| crystal | symmetry | case | method | DOS within ~0.4 eV of EF [states/eV per atom] |
|---|---|---|---|---|
| PtAl4Si | P4/mmm | neutral Pt-on-Al antisite, 24-atom cell | HSE | 0.259 |